compound; case; functional; remark; fragment rise at 10.3 fs [angstrom]; fragment rise at 19.3 fs [angstrom]; fragment rise at 29.8 fs [angstrom]; fragment rise at 41.8 fs [angstrom]; fragment rise at 58.3 fs [angstrom]; fragment rise at 104.82 fs [angstrom]
reconstructed OH-terminated amorphous InGaZnO₄ surface with 3.4 HF/nm² added; recoil ejection of Zn from the surface, kick along the outward normal to the Zn atom, which has 3 Zn-O and 1 Zn-F bonds to the surface and lies 1.29 Å below the highest atom, 1.16 nm² cell at 0 K, one trajectory after a recoil of 10.38 eV, the departing fragment being the kicked atoms with any ligands that hung on them, less any that have broken away; r2SCAN molecular dynamics; "may be off, as the trajectory didn't conserve energy well; a learned potential made the glass"; 0.56; 1.03; 1.54; 2.03; 2.53; 3.00